{"compound": "Pb6S3SeTe2", "space_group": "C2/m, No. 12", "method": "r²SCAN", "remark": "doubtful", "conduction-band effective mass [m_e]": 0.16}
{"compound": "YInN2", "space_group": "I4/mmm, No. 139", "method": "PBE", "remark": "doubtful", "directional harmonic mean hole mass ⟨1/m_h*⟩⁻¹ [m_e]": 0.346}
{"compound": "Ba2PbHfO6", "space_group": "P4/mmm", "method": "PBE", "remark": "doubtful", "directional harmonic mean hole mass ⟨1/m_h*⟩⁻¹ [m_e]": 1.198}
{"compound": "GdPd2P2", "space_group": "I4/mmm, No. 139", "method": "PET-OMat-S (machine-learned potential)", "lowest optical-branch frequency at the BZ center (negative for an imaginary mode) [1/cm]": 61.90}
{"compound": "ordered MoSe0.5S1.5", "system": "2D slab", "method": "LDA", "remark": "without LO-TO splitting", "highest optical phonon frequency at Γ [1/cm]": 461}
{"compound": "Ba2TiSnO6", "space_group": "Amm2", "method": "PBEsol", "remark": "without LO-TO splitting", "highest optical phonon frequency at Γ [1/cm]": 687}
{"compound": "ordered Sc0.75In0.25N", "space_group": "C2/c, No. 15", "method": "r²SCAN", "ΔH_f [eV atom⁻¹]": -1.62}
{"compound": "TlGaF4", "space_group": "I-4m2, No. 119", "method": "LDA", "elastic stiffness c33 [GPa]": 38.90, "elastic stiffness c44 [GPa]": 15.93, "directional harmonic mean hole mass ⟨1/m_h*⟩⁻¹ [m_e]": 1.033}